Calculated properties

Q: What does rSCAN give for Y substituting for Ca in calcium wolframate in I41/a (Y doping level: 25%)?
A: The net spin moment of the cell is 1 μB and the largest spin moment on one atom is 0.353 μB.